Q: What does r²SCAN+D3(BJ)-ATM give for Hf4PtS6Se4 [P3m1, no. 156]?
A: The me* is 0.61 m_e.

Task: estimate the LDA result for Bi4S3O4 [Amm2].
Answer: me* 0.39 m_e

Task: estimate the r2SCAN result for CdGaAlSTe2Se [P1, no. 1].
Answer: me* 0.21 m_e

Q: What does PBEsol give for RbInO2 [R3m, no. 160]?
A: The me* is 0.28 m_e.

Task: estimate the r2SCAN result for ordered Sn0.25Ge0.125Si0.625 [P-42m, no. 111].
Answer: me* 0.14 m_e

Q: What does rMGGAC give for AlGa3AsSb3 [Pmm2]?
A: The me* is 0.20 m_e.

Task: estimate the r²SCAN+D3(BJ) result for HfSnPtSe6 [R3, no. 146].
Answer: me* 1.22 m_e

Task: estimate the HSE06 result for LiHg2TlTe2Se2 [C2, no. 5].
Answer: me* 0.08 m_e

Task: estimate the r2SCAN result for CdP2O6 [P-31m, no. 162].
Answer: me* 0.38 m_e

Q: What does PBEsol give for RbTl2CO3F [P21/m, no. 11]?
A: The me* is 0.94 m_e.

Task: estimate the rVV10 result for Po3Se4S2 [P1, no. 1].
Answer: me* 0.14 m_e

Q: What does TASK give for KNa2ZnH5 [Immm, no. 71]?
A: The me* is 0.41 m_e.

Q: What does PBEsol give for NbRuBi [F-43m, no. 216]?
A: The me* is 0.29 m_e.

Task: estimate the rVV10 result for In3GaTe4I4 [P1, no. 1].
Answer: me* 0.23 m_e

Task: estimate the SG4 result for Ca3SnTe4 [Pm-3m, no. 221].
Answer: me* 0.08 m_e

Task: estimate the r2SCAN result for In2Te5 [I4/m] (remark: doubtful).
Answer: me* 0.32 m_e

Q: What does r2SCAN give for Rb5AgSOTe [P4mm, no. 99]?
A: The me* is 0.43 m_e.

Task: estimate the PBEsol result for YSc2InN4 [P4/mmm, no. 123].
Answer: me* 0.09 m_e

Q: What does LDA give for Ca2TaNO3 [Cmcm]?
A: The me* is 0.27 m_e.

Q: What does r²SCAN-L give for SbOCl2Br [C2/m, no. 12]?
A: The me* is 1.24 m_e.

Q: What does PBEsol give for Ba2CuAgO8 [P1] (remark: doubtful: it relaxed to a cell whose proportions differ from the given one's by over 8%)?
A: The me* is 1.97 m_e.

Q: What does WC give for MgGeN2 [I-42d, no. 122]?
A: The me* is 0.22 m_e.

Task: estimate the PBEsol result for MgZn3Si2O8 [Cm, no. 8].
Answer: me* 0.30 m_e

Task: estimate the vdW-DF-C09 result for NaIH6 [R-3m] (remark: doubtful).
Answer: me* 0.26 m_e